Task: estimate the rigid-ion Morse (force field) result for TiSiO4 (Cmmm) (+1% uniaxial strain along [001]).
Answer: strain energy per atom 0.991 meV/atom and applied uniaxial stress (σ > 0 for tension) 3.367 GPa